Calculated properties

r2SCAN gives Cu3Si in I4/mmm a phonon cutoff frequency of 302 cm-1, an average phonon frequency ⟨ω⟩ of 187 cm-1, a first-moment Debye temperature of 358 K, a largest phonon band gap of 0 cm-1, a zero-point energy of 34.7 meV/atom and a specific heat c_v at 298 K of 0.424 J/(g K). r²SCAN+rVV10 predicts that Ca3SnTe4 in P4/mmm has a phonon cutoff frequency of 214 cm-1, a frequency of the highest longitudinal optical (LO) mode at the Γ point of 210 cm-1, an average phonon frequency ⟨ω⟩ of 113 cm-1, a first-moment Debye temperature of 217 K, a largest phonon band gap of 21 cm-1 and a zero-point energy of 21.0 meV/atom. r2SCAN gives SrHfTeO6 in P-31c a phonon cutoff frequency of 714 cm-1, a frequency of the highest longitudinal optical (LO) mode at the Γ point of 714 cm-1, an average phonon frequency ⟨ω⟩ of 363 cm-1, a first-moment Debye temperature of 697 K, a largest phonon band gap of 76 cm-1 and a zero-point energy of 67.6 meV/atom. r²SCAN+rVV10 predicts that In2SiS3 in P-1 has a phonon cutoff frequency of 571 cm-1, a frequency of the highest longitudinal optical (LO) mode at the Γ point of 571 cm-1, an average phonon frequency ⟨ω⟩ of 197 cm-1, a first-moment Debye temperature of 378 K, a largest phonon band gap of 97 cm-1 and a zero-point energy of 36.7 meV/atom. r²SCAN+rVV10 gives As8Se9 in R-3m (remark: has imaginary modes; may be too low, without LO-TO splitting) a phonon cutoff frequency of 283 cm-1. r²SCAN+U predicts that LiNiO2 in C2/m has a phonon cutoff frequency of 668 cm-1, a frequency of the highest longitudinal optical (LO) mode at the Γ point of 660 cm-1, an average phonon frequency ⟨ω⟩ of 382 cm-1, a first-moment Debye temperature of 733 K, a largest phonon band gap of 0 cm-1 and a zero-point energy of 71.1 meV/atom. r2SCAN predicts that γ-Zn3(PO4)2 in P21/c has a phonon cutoff frequency of 1167 cm-1, a frequency of the highest longitudinal optical (LO) mode at the Γ point of 1166 cm-1, an average phonon frequency ⟨ω⟩ of 454 cm-1, a first-moment Debye temperature of 871 K, a largest phonon band gap of 299 cm-1 and a zero-point energy of 84.4 meV/atom. r2SCAN gives DyCuCd in P-62m a phonon cutoff frequency of 195 cm-1, an average phonon frequency ⟨ω⟩ of 107 cm-1, a first-moment Debye temperature of 204 K, a largest phonon band gap of 25 cm-1, a zero-point energy of 19.8 meV/atom and a specific heat c_v at 298 K of 0.216 J/(g K). r2SCAN gives L12 ScIr3 in Pm-3m a phonon cutoff frequency of 259 cm-1, an average phonon frequency ⟨ω⟩ of 150 cm-1, a first-moment Debye temperature of 287 K, a largest phonon band gap of 50 cm-1, a zero-point energy of 27.8 meV/atom and a specific heat c_v at 298 K of 0.153 J/(g K). r2SCAN gives BaCaGa4O8 in P-31m a phonon cutoff frequency of 884 cm-1, a frequency of the highest longitudinal optical (LO) mode at the Γ point of 884 cm-1, an average phonon frequency ⟨ω⟩ of 344 cm-1, a first-moment Debye temperature of 660 K, a largest phonon band gap of 127 cm-1 and a zero-point energy of 63.9 meV/atom. r²SCAN+rVV10 predicts that SnI2O6F2 in P2_1 has a phonon cutoff frequency of 858 cm-1, a frequency of the highest longitudinal optical (LO) mode at the Γ point of 858 cm-1, an average phonon frequency ⟨ω⟩ of 345 cm-1, a first-moment Debye temperature of 661 K, a largest phonon band gap of 115 cm-1 and a zero-point energy of 64.1 meV/atom. r2SCAN predicts that Ca2Mg2GeSi in P4mm (remark: may be too low, without LO-TO splitting) has a phonon cutoff frequency of 330 cm-1.